Simulation summary

## monoclinic AlAuC$_{2}$N$_{4}$ (C2/m)
PBE results
Debye characteristic temperature from elastic data: 413.8 K

## CrB-type YSi (Cmcm), (100) surface, 6.4 Å film
PBE results
workfunction: 3.72 eV

## (100)-oriented orthorhombic HgCdTe$_{2}$ surface (Pmn2$_{1}$), 4.6-Å-thick slab
PBEsol results
surface energy: 0.17 J m⁻²

## cubic GeTe (Fm$\bar{3}$m)
PBEsol results
unit-cell edge length a: 5.890 Å
mass per unit volume: 6.508 g/cm³
mean nearest-neighbour distance: 2.945 Å
minimum nearest-neighbour distance: 2.945 Å
measured: a = 6.01 Å (β, rock-salt, high-temperature phase, stable above 630-700 K), density 6.14 g/cm³ (halite)

## orthorhombic AlGa$_{2}$InP$_{4}$ (Amm2)
PET-MAD-S 1.6 (machine-learned potential) results
average volume per atom: 21.6 Å3/atom

## Pb2CGe (P63mc), (10-10) surface, 3.6 Å film
PBE results
surface energy: 0.31 J m⁻²

## linnaeite (Co$_{3}$S$_{4}$), $\mathrm{Ni_{Co}}$ defect (4-fold site), 8.33% Ni substitution
PBEsol results
density of states N(E) averaged over approximately E$_{F}$ ± 0.4 eV: 0.574 states/eV per atom

## OsSbSe (P21/c), (010) surface, 12.6 Å film
PBE0@PBE results
E$_{vac}$ − E$_{CBM}$: 4.37 eV

## hexagonal AlRu$_{3}$YSi (P$\bar{6}$m2), $\mathrm{Sc_{Y}}$ defect, substitution level 1/6
PBEsol results
substitution energy: 0.69 eV

## Mg3ZnGe4O12 (C2)
MACE-MPA-0 (machine-learned potential) results
v$_{t}$ (polycrystal): 3.679 km s⁻¹
Debye characteristic temperature from elastic data: 541.8 K

## trigonal Pd$_{2}$Si (P31m), $\mathrm{Ge_{Si}}$ defect (site 2 of 2), substitution level 1/9
PBE+rVV10L results
remark: doubtful: it includes the strain energy of another functional's geometry
substitution energy: 0.69 eV

## trigonal In$_{2}$SeS (P3m1), two-dimensional (2D) nanosheet, 1-layer-thick film
HSE06@PBE results
calculated band gap E$_{g}$: 2.46 eV

## monoclinic AlGa$_{3}$In$_{2}$Y$_{2}$N$_{8}$ (Pm)
LDA results
E$_{form}$: -0.91 eV/atom

## cubic IrNi$_{3}$ (Pm$\bar{3}$m)
SevenNet-l3i5 (machine-learned potential) results
bulk modulus: 254 GPa

## Hf2Ti3CN4 (R-3m)
r2SCAN results
E$_{form}$: -1.74 eV/atom

## (11$\bar{2}$0)-oriented rhombohedral Pb$_{2}$STe surface (R$\bar{3}$m), 4.4-Å-thick slab
HSE06 results
calculated direct gap E$_{g}$,dir: 2.208 eV

## ZnGaPS (R3m), (11-20) surface, 5.7 Å film
PBEsol results
calculated band gap E$_{g}$: 1.13 eV

## InBi$_{2}$SbTe$_{6}$, neutral $\mathrm{V_{Bi}}$ defect (site 1 of 2) in a sheet, 20 atoms/cell
HSE06 results
remark: doubtful
net spin magnetization integrated over the cell: 0.000 μB
maximum local spin moment: 0.000 μB

## orthorhombic Cd$_{2}$BeSSe$_{2}$ (Imm2)
HSE06@PBE results
calculated direct gap E$_{g}$,dir: 1.917 eV

## zinc-blende CdSe (F-43m), (110) surface, 6.6 Å film
PET-OMat-S+D3(BJ) (machine-learned potential) results
surface energy: 0.48 J m⁻²

## (11$\bar{2}$0)-oriented trigonal AlIn$_{2}$SbAs$_{2}$ surface (P3m1), 6.6-Å-thick slab
PBE results
surface energy: 0.43 J m⁻²

## (111)-oriented vacancy-ordered double perovskite Cs$_{2}$TeI$_{6}$ surface, 13.4-Å-thick slab
LDA results
remark: doubtful: it includes the strain energy of another functional's geometry
surface energy: 0.10 J m⁻²

## (010)-oriented orthorhombic NiPtGe$_{2}$ surface (Pmc2$_{1}$), 17.8-Å-thick slab
LDA results
workfunction: 4.99 eV

## (010)-oriented monoclinic Al$_{4}$P$_{2}$AsSb surface (Cm), 4.1-Å-thick slab
HSE06 results
ionization potential (IP): 6.15 eV

## orthorhombic SnSi$_{7}$ (Pmm2)
PBEsol results
average volume per atom: 21.6 Å3/atom

## 2H-MoTe2 (P63/mmc), sheet, 3 layers
rev-vdW-DF2 results
mean nearest-neighbour distance: 2.737 Å
thickness d from the bottommost to the topmost atom: 17.76 Å
average layer-to-layer distance: 7.062 Å

## A15 V$_{3}$Si, neutral $\mathrm{Va_{Si}}$ defect, 32-atom supercell, Si-rich conditions
PBEsol results
defect formation enthalpy ΔH$_{f}$: 5.27 eV

## Y4SbAsS3 (P-6m2)
SevenNet-l3i5 (machine-learned potential) results
average volume per atom: 26.7 Å3/atom

## BaAlGe (P-6m2), Ga substituting for Al, under +2.25% of biaxial strain in the (0001) plane (on the ordered crystal's own axes), 1 in 8
PET-OMat-S (machine-learned potential) results
substitution energy: -0.18 eV

## (100)-oriented tetragonal LiNaAsPN$_{4}$ surface (I$\bar{4}$), 9.9-Å-thick slab
PBEsol results
mean nearest-neighbour distance: 1.788 Å
film thickness (nucleus to nucleus): 10.57 Å
minimum nearest-neighbour distance: 1.550 Å

## monoclinic In$_{2}$Bi$_{2}$As$_{3}$Br$_{3}$ (Cm), two-dimensional (2D) nanosheet, 1-layer-thick film
HSE06@PBE results
calculated direct gap E$_{g}$,dir: 1.251 eV

## hexagonal TaCrC$_{2}$ (P$\bar{6}$)
PET-OMat-S (machine-learned potential) results
polycrystalline shear modulus in the Voigt-Reuss-Hill approximation: 100.2 GPa
Young's modulus E in the Hill approximation: 269.9 GPa
stiffness matrix element C11: 393.8 GPa
stiffness matrix element C12: 275.0 GPa
stiffness matrix element C13: 186.2 GPa
stiffness matrix element C33: 575.1 GPa